With HSE06 hybrid DFT, we obtain for Ca1 Na1 Sb1 (Pnma, #62) a computed minimum direct band gap of 1.78 eV.
Calculations on Mg1 Rb1 S3 Sc1 (Cmcm, #63) with HSE06 hybrid DFT yield a computed minimum direct band gap of 3.53 eV.
With HSE06 hybrid DFT, we obtain for Ca2 Fe1 La1 Nb2 Ni1 O12 Sr1 (Cc, #9) a computed minimum direct band gap of 2.82 eV.
Calculations on SrHf(BO3)2 (R3) with PBE0 yield a computed minimum direct band gap of 7.75 eV, a computed E_gap with SO coupling of 7.67 eV, a density of 5.20 g/cm3 and an energy above the lowest-energy combination of other phases of -15 meV per atom.
Calculations on MoF6·H2O (Cm, #8) with HSE06 hybrid DFT yield a computed minimum direct band gap of 4.93 eV.
With r²SCAN+rVV10, we obtain for Au2 O3 S1 Se3 (P2_1/m, #11) a computed minimum direct band gap of 1.29 eV.
Calculations on TlCd3O(OH)4F3 (P1) with HSE06 hybrid DFT yield a computed minimum direct band gap of 2.70 eV and a computed E_gap with SO coupling of 2.70 eV.
With r²SCAN+U, we obtain for B2 Cu1 O4 (P4_2/mcm, #132) a computed minimum direct band gap of 2.01 eV. Experiment gives B2 Cu1 O4 (I-42d) an optical gap of 3.8 eV (onset of charge-transfer absorption; weaker crystal-field absorption at 1.35-2.5 eV).